{"formula": "Au", "sg": "Fm-3m", "case": "migration of a substitutional Mn impurity atom into a neighboring V_Au, 2.92 Å hop along (0, 0.5, 0.5) in fractional coordinates", "xc": "PBEsol + a wind-force scattering model", "remark": "the same calculation in r2SCAN missed its lab check; the calculated sign isn't robust", "electron-wind coefficient K = Z*_wind ρ for current along the jump (negative for a push along the electron flow) [uOhm cm]": -25}
{"formula": "Al5W", "sg": "P6322", "case": "vacancy-mediated Al self-diffusion jump, jump between Al Wyckoff positions from 2b to 6g, length 2.75 Å, fractional displacement (0.34, 0.34, 0.25)", "xc": "LAK + a wind-force scattering model", "remark": "the same calculation in r2SCAN missed its lab check; the calculated sign isn't robust; its sign is often wrong in transition metals", "electron-wind coefficient K = Z*_wind ρ for current along the jump (negative for a push along the electron flow) [uOhm cm]": -18}
{"formula": "Si2Ta", "sg": "P6222", "case": "vacancy-mediated Si self-diffusion jump, 2.83 Å hop along (0.32, -0.37, 0) in fractional coordinates", "xc": "RPBE + a wind-force scattering model", "remark": "the same calculation in r2SCAN missed its lab check; the calculated sign isn't robust; its sign is often wrong in transition metals", "electron-wind coefficient K = Z*_wind ρ for current along the jump (negative for a push along the electron flow) [uOhm cm]": -22}
{"formula": "Cu", "sg": "Fm-3m", "case": "migration of a substitutional Sb impurity atom into a neighboring V_Cu, 2.53 Å hop along (0, 0.5, 0.5) in fractional coordinates", "xc": "LAK + a wind-force scattering model", "remark": "the same calculation in r2SCAN missed its lab check", "electron-wind coefficient K = Z*_wind ρ for current along the jump (negative for a push along the electron flow) [uOhm cm]": -386}
{"formula": "Rh", "sg": "Fm-3m", "case": "vacancy-mediated Rh self-diffusion jump, 2.69 Å hop along (0, 0.5, 0.5) in fractional coordinates", "xc": "r2SCAN + a wind-force scattering model", "remark": "this method missed its lab check; the calculated sign isn't robust; its sign is often wrong in transition metals", "electron-wind coefficient K = Z*_wind ρ for current along the jump (negative for a push along the electron flow) [uOhm cm]": -16}
{"formula": "AlHf", "sg": "Cmcm", "case": "vacancy-mediated Al self-diffusion jump, 4.18 Å hop along (1, 0.14, 0.5) in fractional coordinates", "xc": "PBEsol + a wind-force scattering model", "remark": "the same calculation in r2SCAN missed its lab check; another atom leaves its site on the way; its sign is often wrong in transition metals", "electron-wind coefficient K = Z*_wind ρ for current along the jump (negative for a push along the electron flow) [uOhm cm]": -53}
{"formula": "Rh2Si", "sg": "Pnma", "case": "jump of one host Rh atom into a neighboring Rh vacancy, 2.77 Å jump with fractional vector 0.32, -0.5, 0.13, from the 4c Rh site whose nearest neighbor is Si at 2.47 Å to the 4c Rh site whose nearest neighbor is Si at 2.39 Å", "xc": "PBEsol + a wind-force scattering model", "remark": "the same calculation in r2SCAN missed its lab check; its sign is often wrong in transition metals", "electron-wind coefficient K = Z*_wind ρ for current along the jump (negative for a push along the electron flow) [uOhm cm]": -246}
{"formula": "Al", "sg": "Fm-3m", "case": "jump of one solute Ru atom into a neighboring Al vacancy, 2.83 Å jump with fractional vector 0, 0.5, 0.5", "xc": "LAK + a wind-force scattering model", "remark": "the same calculation in r2SCAN missed its lab check", "electron-wind coefficient K = Z*_wind ρ for current along the jump (negative for a push along the electron flow) [uOhm cm]": -884}